compound	symmetry	case	functional	result
nickel copper antimonide (NiCuSb$_{2}$)	P$\bar{3}$m1, trigonal	Al incorporated on the Ni sublattice (Al$_{Ni}$), 25% Al-doped	r2SCAN meta-GGA	density of states within about 0.4 eV of the Fermi level 0.393 states/eV per atom
Th-Co-Au compound Th$_{2}$Co$_{3}$Au	P$\bar{6}$m2, hexagonal	-	r2SCAN meta-GGA	density of states within about 0.4 eV of the Fermi level 0.990 states/eV per atom; spin polarisation near the Fermi level -36.49 %; largest spin moment on one atom 1.704 μB
BN	P$\bar{6}$m2, hexagonal	two-dimensional structure, 2L	GLLB-SC	hole mass (harmonic mean over directions) 2.217 m_e
GaAlNP	Pmm2, orthorhombic	neutral Al-site vacancy (V$_{Al}$), supercell of 32 atoms	DFT (PBEsol)	largest shift of a host atom 0.639 Å
Sr	Im$\bar{3}$m, cubic	(001) face, thickness t = 16.3 Å	PET-OMat-S (machine-learned potential)	surface energy 0.29 J/m2
stannite Cu$_{2}$HgSiTe$_{4}$	I$\bar{4}$2m, tetragonal	Al incorporated on the Si sublattice (Al$_{Si}$), substitution level 1/4	DFT (PBEsol)	lattice constant a 6.095 Å; lattice constant c 11.91 Å; mean distance from the doped site to its 4 nearest neighbours 2.618 Å; change in volume per atom 0.703 %
tetragonal rutile VO$_{2}$	-	(100) face, thickness t = 6.9 Å	DFT-LDA	density of states within about 0.2 eV of the Fermi level 0.498 states/eV per atom; spin polarisation near the Fermi level 60.32 %; largest spin moment on one atom 1.332 μB
defect chalcopyrite ZnGa$_{2}$Te$_{4}$	-	Cd incorporated on the Ga sublattice (Cd$_{Ga}$) (site 1 of 2), substitution level 1/10	DFT (PBE)	lattice constant a 6.081 Å; lattice constant c 12.04 Å; mean distance from the doped site to its 4 nearest neighbours 2.831 Å; change in volume per atom 0.618 %